Computed values

PtSnSe4 (space group P-3m1, #164), point defect v_Sn (q = 0), 24-atom simulation cell
functional: rev-vdW-DF2
mean outward displacement of first-shell atoms from the defect site: -0.176 Å
maximum displacement of a host atom from its unrelaxed position: 1.144 Å